Computed values

optPBE-vdW gives Co₁₂Ni₃Pd (P-6m2) (remark: doubtful: it includes the strain energy of another functional's geometry) an energy of mixing from Co3Ni and Co3Pd in the P-6m2 structure of 0.159 meV/atom.
optPBE-vdW predicts that Co₆NiPd (Pmm2) (remark: doubtful: it includes the strain energy of another functional's geometry) has an energy of mixing from Co3Ni and Co3Pd in the P-6m2 structure of 0.491 meV/atom.